Relaxed structures from a DFT study of GaSb (F-43m); in biaxial tension in (110)

They can include metastable forms, forms that only their symmetry keeps from distorting, and reference structures, such as a clean host or a free molecule. Many lattices were held, and may come from another functional.

The crystal (GaSb), relaxed in r2SCAN with its biaxial tensile strain held at 0.8% and its other strains free:
{"group": "Imm2", "cell": {"a": 4.321, "b": 4.373, "c": 6.184}, "sites": [["Ga", "2b", 0, 0.5, 0.9992], ["Sb", "2a", 0, 0, 0.7508]]}

The crystal (GaSb), relaxed in r2SCAN with its biaxial tensile strain held at 2% and its other strains free:
{"group": "Imm2", "cell": {"a": 4.298, "b": 4.425, "c": 6.258}, "sites": [["Ga", "2a", 0, 0, 0.9982], ["Sb", "2b", 0, 0.5, 0.7518]]}

The crystal (GaSb), relaxed in r2SCAN with its biaxial tensile strain held at 4% and its other strains free:
{"group": "Imm2", "cell": {"a": 4.266, "b": 4.512, "c": 6.381}, "sites": [["Ga", "2a", 0, 0, 0.997], ["Sb", "2b", 0, 0.5, 0.753]]}

The crystal (GaSb), relaxed in r2SCAN with its biaxial tensile strain held at 6% and its other strains free:
{"group": "Imm2", "cell": {"a": 4.239, "b": 4.599, "c": 6.503}, "sites": [["Ga", "2b", 0, 0.5, 0.996], ["Sb", "2a", 0, 0, 0.754]]}

The crystal (GaSb), relaxed in r2SCAN with its biaxial tensile strain held at 8% and its other strains free:
{"group": "Imm2", "cell": {"a": 4.213, "b": 4.685, "c": 6.626}, "sites": [["Ga", "2b", 0, 0.5, 0.9952], ["Sb", "2a", 0, 0, 0.7548]]}

The crystal (GaSb), relaxed in r2SCAN with its biaxial tensile strain held at 10% and its other strains free:
{"group": "Imm2", "cell": {"a": 4.192, "b": 4.772, "c": 6.749}, "sites": [["Ga", "2a", 0, 0, 0.9949], ["Sb", "2b", 0, 0.5, 0.7551]]}

The crystal (GaSb), relaxed in r2SCAN with its biaxial tensile strain held at 12% and its other strains free:
{"group": "Imm2", "cell": {"a": 4.174, "b": 4.859, "c": 6.871}, "sites": [["Ga", "2a", 0, 0, 0.9952], ["Sb", "2b", 0, 0.5, 0.7548]]}

The crystal (GaSb), relaxed in r2SCAN with its biaxial tensile strain held at 14% and its other strains free:
{"group": "Imm2", "cell": {"a": 4.15, "b": 4.946, "c": 6.994}, "sites": [["Ga", "2a", 0, 0, 0.9951], ["Sb", "2b", 0, 0.5, 0.7549]]}

The crystal (GaSb), relaxed in r2SCAN with its biaxial tensile strain held at 18% and its other strains free:
{"group": "Imm2", "cell": {"a": 4.085, "b": 5.119, "c": 7.24}, "sites": [["Ga", "2a", 0, 0, 0.9948], ["Sb", "2b", 0, 0.5, 0.7552]]}

The crystal (GaSb), relaxed in r2SCAN with its biaxial tensile strain held at 16% and its other strains free:
{"group": "Imm2", "cell": {"a": 4.122, "b": 5.032, "c": 7.117}, "sites": [["Ga", "2b", 0, 0.5, 0.9951], ["Sb", "2a", 0, 0, 0.7549]]}

The crystal (GaSb), relaxed in PBEsol with its biaxial tensile strain held at 0.8% and its other strains free:
{"group": "Imm2", "cell": {"a": 4.303, "b": 4.357, "c": 6.162}, "sites": [["Ga", "2a", 0, 0, 0.9991], ["Sb", "2b", 0, 0.5, 0.7509]]}

The crystal (GaSb), relaxed in PBEsol with its biaxial tensile strain held at 2% and its other strains free:
{"group": "Imm2", "cell": {"a": 4.277, "b": 4.409, "c": 6.235}, "sites": [["Ga", "2a", 0, 0, 0.998], ["Sb", "2b", 0, 0.5, 0.752]]}

The crystal (GaSb), relaxed in PBEsol with its biaxial tensile strain held at 4% and its other strains free:
{"group": "Imm2", "cell": {"a": 4.239, "b": 4.495, "c": 6.357}, "sites": [["Ga", "2a", 0, 0, 0.9964], ["Sb", "2b", 0, 0.5, 0.7536]]}

The crystal (GaSb), relaxed in PBEsol with its biaxial tensile strain held at 6% and its other strains free:
{"group": "Imm2", "cell": {"a": 4.206, "b": 4.582, "c": 6.479}, "sites": [["Ga", "2a", 0, 0, 0.9951], ["Sb", "2b", 0, 0.5, 0.7549]]}

The crystal (GaSb), relaxed in PBEsol with its biaxial tensile strain held at 8% and its other strains free:
{"group": "Imm2", "cell": {"a": 4.177, "b": 4.668, "c": 6.602}, "sites": [["Ga", "2a", 0, 0, 0.9943], ["Sb", "2b", 0, 0.5, 0.7557]]}

The crystal (GaSb), relaxed in PBEsol with its biaxial tensile strain held at 10% and its other strains free:
{"group": "Imm2", "cell": {"a": 4.145, "b": 4.755, "c": 6.724}, "sites": [["Ga", "2a", 0, 0, 0.9934], ["Sb", "2b", 0, 0.5, 0.7566]]}

The crystal (GaSb), relaxed in PBEsol with its biaxial tensile strain held at 12% and its other strains free:
{"group": "Imm2", "cell": {"a": 4.107, "b": 4.841, "c": 6.846}, "sites": [["Ga", "2b", 0, 0.5, 0.9923], ["Sb", "2a", 0, 0, 0.7577]]}

The crystal (GaSb), relaxed in PBEsol with its biaxial tensile strain held at 16% and its other strains free:
{"group": "Imm2", "cell": {"a": 3.963, "b": 5.014, "c": 7.091}, "sites": [["Ga", "2a", 0, 0, 0.9882], ["Sb", "2b", 0, 0.5, 0.7618]]}

The crystal (GaSb), relaxed in PBEsol with its biaxial tensile strain held at 14% and its other strains free:
{"group": "Imm2", "cell": {"a": 4.067, "b": 4.927, "c": 6.968}, "sites": [["Ga", "2a", 0, 0, 0.9916], ["Sb", "2b", 0, 0.5, 0.7584]]}

The crystal (GaSb), relaxed in RPBE with its biaxial tensile strain held at 0.8% and its other strains free:
{"group": "Imm2", "cell": {"a": 4.428, "b": 4.478, "c": 6.334}, "sites": [["Ga", "2a", 0, 0, 0.9993], ["Sb", "2b", 0, 0.5, 0.7507]]}

The crystal (GaSb), relaxed in RPBE with its biaxial tensile strain held at 2% and its other strains free:
{"group": "Imm2", "cell": {"a": 4.406, "b": 4.532, "c": 6.409}, "sites": [["Ga", "2a", 0, 0, 0.9984], ["Sb", "2b", 0, 0.5, 0.7516]]}

The crystal (GaSb), relaxed in RPBE with its biaxial tensile strain held at 4% and its other strains free:
{"group": "Imm2", "cell": {"a": 4.374, "b": 4.621, "c": 6.535}, "sites": [["Ga", "2b", 0, 0.5, 0.9971], ["Sb", "2a", 0, 0, 0.7529]]}

The crystal (GaSb), relaxed in RPBE with its biaxial tensile strain held at 6% and its other strains free:
{"group": "Imm2", "cell": {"a": 4.347, "b": 4.71, "c": 6.66}, "sites": [["Ga", "2b", 0, 0.5, 0.9962], ["Sb", "2a", 0, 0, 0.7538]]}

The crystal (GaSb), relaxed in RPBE with its biaxial tensile strain held at 8% and its other strains free:
{"group": "Imm2", "cell": {"a": 4.325, "b": 4.798, "c": 6.786}, "sites": [["Ga", "2a", 0, 0, 0.9958], ["Sb", "2b", 0, 0.5, 0.7542]]}

The crystal (GaSb), relaxed in RPBE with its biaxial tensile strain held at 10% and its other strains free:
{"group": "Imm2", "cell": {"a": 4.302, "b": 4.887, "c": 6.912}, "sites": [["Ga", "2a", 0, 0, 0.9956], ["Sb", "2b", 0, 0.5, 0.7544]]}

The crystal (GaSb), relaxed in RPBE with its biaxial tensile strain held at 12% and its other strains free:
{"group": "Imm2", "cell": {"a": 4.275, "b": 4.976, "c": 7.037}, "sites": [["Ga", "2a", 0, 0, 0.9951], ["Sb", "2b", 0, 0.5, 0.7549]]}

The crystal (GaSb), relaxed in RPBE with its biaxial tensile strain held at 14% and its other strains free:
{"group": "Imm2", "cell": {"a": 4.247, "b": 5.065, "c": 7.163}, "sites": [["Ga", "2b", 0, 0.5, 0.9948], ["Sb", "2a", 0, 0, 0.7552]]}

The crystal (GaSb), relaxed in RPBE with its biaxial tensile strain held at 18% and its other strains free:
{"group": "Imm2", "cell": {"a": 4.08, "b": 5.243, "c": 7.414}, "sites": [["Ga", "2a", 0, 0, 0.9901], ["Sb", "2b", 0, 0.5, 0.7599]]}

The crystal (GaSb), relaxed in RPBE with its biaxial tensile strain held at 17% and its other strains free:
{"group": "Imm2", "cell": {"a": 4.175, "b": 5.198, "c": 7.351}, "sites": [["Ga", "2a", 0, 0, 0.9939], ["Sb", "2b", 0, 0.5, 0.7561]]}

The crystal (GaSb), relaxed in RPBE with its biaxial tensile strain held at 16% and its other strains free:
{"group": "Imm2", "cell": {"a": 4.208, "b": 5.154, "c": 7.289}, "sites": [["Ga", "2b", 0, 0.5, 0.9945], ["Sb", "2a", 0, 0, 0.7555]]}
